How well do first-principles methods describe SnCl2·2H2O (P21/c)?

Density. Calculations give 2.92 g/cm³ with r2SCAN+rVV10. In the lab it is 2.71 g/cm³ (monoclinic, 298 K), 2.7 g/cm³ (288 to 298 K) and 2.634 g/cm³ (297.15 K, specific gravity).

Formation energy. Calculations give -1.137 eV/atom with r2SCAN+rVV10. Measurements give -945.4 kJ/mol for SnCl2(H2O)2, or -1.089 eV/atom (formation enthalpy, 298.15 K), -945 kJ/mol for SnCl2(H2O)2, or -1.09 eV/atom (formation enthalpy, 298 K), -921.3 kJ/mol for SnCl2(H2O)2, or -1.061 eV/atom (formation enthalpy, 298 K) and -921 kJ/mol for SnCl2(H2O)2, or -1.06 eV/atom (formation enthalpy, 298 K).